DFT results

Ta₅WCN₅ in P3m1 was studied in DFT (LDA) (remark: doubtful: it includes the strain energy of another functional's geometry), where its ΔEf equals -1.20 eV atom⁻¹. Mg₂InGa in P4/mmm was studied in DFT-PBEsol, where its volume per atom equals 20.5 Å³/atom. Within DFT-PBEsol, BaAg₂Ga in R3̄m (remark: doubtful) is found to have a ħω_p,c of 2.403 eV. Within PET-MAD-S 1.6 (machine-learned potential), Ba3Sr3As2PBr3 in Cm is found to have a VRH shear modulus G of 17.11 GPa, an E_Hill of 42.74 GPa, a maximum zone-centre vibrational frequency of the computational cell of 217.6 cm⁻¹, an energy of mixing ΔE_mix (reference states: BaSrPBr and BaSrAsBr, both in space group R3m) of 0.772 meV atom⁻¹, a Poisson's ratio (Voigt–Reuss–Hill average) of 0.249 and a polycrystalline longitudinal elastic wave velocity vl of 3.464 km s⁻¹.